Computed values

SrCo2(PO4)2 in P-1, (001) surface, ending in O over Co, from the bulk band edges by HSE06 -> ionization energy 8.4 eV